{"formula": "monoclinic hafnium oxide", "sg": "P2_1/c", "case": "Ta_Hf-N_O pair, O site surrounded by 3 Hf atoms averaging 2.08 Å away, m_tot(q = +3) = 1 μB, m_tot(q = +2) = 0 μB, q = +3 not in its ground-state configuration", "xc": "HISS", "remark": "one charge is never the lowest (negative U); the pair isn't bound at some charges; the host also self-traps holes; such values missed their lab check", "vertical luminescence energy for valence-band hole capture, initial defect charge +2 [eV]": 0.41, "E_opt (vertical), hole photoionization to the valence band from charge +3 [eV]": 3.31}